With PBEsol, we obtain for Cu2Hf5Pd6Ti12 [I4/mmm] a density of 9.03 g/cm³, an energy above competing phases of 32 meV/atom and a states at Fermi level of 0.72 per eV per atom. With r2SCAN+U, we obtain for Cu2O10Sr3Tc3 [P-1] a density of 6.36 g/cm³ and an energy above competing phases of 44 meV/atom. With r²SCAN, we obtain for Ca2InSn2 [P4/mnc] a density of 4.98 g/cm³, an energy above competing phases of 42 meV/atom, a cohesive energy of 3.20 eV/atom and a states at Fermi level of 0.24 per eV per atom. Calculations on AlGa2Ho4Si2 [P63/mmc] with r²SCAN yield a density of 6.96 g/cm³, an energy above competing phases of 217 meV/atom and a states at Fermi level of 0.46 per eV per atom. With r²SCAN, we obtain for dinickel boride [Cmce] a density of 7.92 g/cm³, an energy above competing phases of 60 meV/atom, a cohesive energy of 5.39 eV/atom and a states at Fermi level of 0.26 per eV per atom. Experimentally, Ni2B (I4/mcm) has a density of 8.03 g/cm³ (X-ray). Calculations on CrCuO4Ti [Cm] with r2SCAN+U yield a density of 4.94 g/cm³ and an energy above competing phases of 64 meV/atom. With r²SCAN, we obtain for Y4InN5 [I4/mmm] a density of 6.27 g/cm³, an energy above competing phases of 46 meV/atom and a cohesive energy of 5.82 eV/atom. Calculations on Th2IrS [Cmcm] with r²SCAN yield a density of 11.94 g/cm³, an energy above competing phases of 47 meV/atom, a cohesive energy of 7.02 eV/atom and a states at Fermi level of 0.62 per eV per atom. Calculations on GeNb2O7 [C2] with r2SCAN+rVV10 yield a density of 4.94 g/cm³, an energy above competing phases of 66 meV/atom and a cohesive energy of 6.31 eV/atom. Calculations on Ag3NiNbO5 [C2/m] with r2SCAN+U yield a density of 7.38 g/cm³ and an energy above competing phases of 114 meV/atom. With r²SCAN, we obtain for calcium zirconium selenide [R-3] a density of 4.47 g/cm³, an energy above competing phases of 70 meV/atom and a cohesive energy of 4.88 eV/atom. Calculations on Ni2ZrO4 [P4/mmm] with r2SCAN+U yield a density of 6.02 g/cm³ and an energy above competing phases of 321 meV/atom. Calculations on Ta2VN5 [P-1] with r²SCAN yield a density of 8.27 g/cm³, an energy above competing phases of 195 meV/atom and a cohesive energy of 6.56 eV/atom. Calculations on BaTe6W2Zn [Cmcm] with r²SCAN yield a density of 6.79 g/cm³, an energy above competing phases of 265 meV/atom, a cohesive energy of 3.65 eV/atom and a states at Fermi level of 0.42 per eV per atom. Calculations on ZrRu2O5 [Pmn21] with r²SCAN yield a density of 6.66 g/cm³, an energy above competing phases of 103 meV/atom and a states at Fermi level of 0.25 per eV per atom. With r2SCAN+rVV10, we obtain for K2SrTe2 [P-3m1] a density of 3.49 g/cm³, an energy above competing phases of 83 meV/atom and a cohesive energy of 3.22 eV/atom. Calculations on C3Ta5 [P63/mmc] with r²SCAN yield a density of 14.73 g/cm³, an energy above competing phases of 175 meV/atom, a cohesive energy of 8.36 eV/atom and a states at Fermi level of 0.57 per eV per atom. With r2SCAN+rVV10, we obtain for GaAlS3 [I41/amd] (no spin) a density of 3.39 g/cm³ and a cohesive energy of 4.17 eV/atom. With r²SCAN, we obtain for La2HfO4 [Cm] a density of 7.10 g/cm³, an energy above competing phases of 67 meV/atom and a cohesive energy of 7.07 eV/atom. Calculations on MnMo2W2 [P4/nmm] with r²SCAN yield a density of 13.08 g/cm³, an energy above competing phases of 11 meV/atom and a states at Fermi level of 0.52 per eV per atom. Calculations on HfW4C5 [R-3m] with r²SCAN yield a density of 15.15 g/cm³, an energy above competing phases of 78 meV/atom, a cohesive energy of 7.91 eV/atom and a states at Fermi level of 0.16 per eV per atom. With r²SCAN, we obtain for BCo2W [Cmcm] a density of 12.90 g/cm³, an energy above competing phases of 95 meV/atom, a cohesive energy of 6.09 eV/atom and a states at Fermi level of 0.44 per eV per atom. With r2SCAN+rVV10, we obtain for FeHfS5Zr [P2/c] a density of 4.68 g/cm³, an energy above competing phases of 9 meV/atom, a cohesive energy of 5.60 eV/atom and a states at Fermi level of 0.11 per eV per atom. With r2SCAN+rVV10, we obtain for As8Ga6HgSi [F-43m] a density of 5.60 g/cm³, an energy above competing phases of 71 meV/atom, a cohesive energy of 3.29 eV/atom and a states at Fermi level of 0.02 per eV per atom.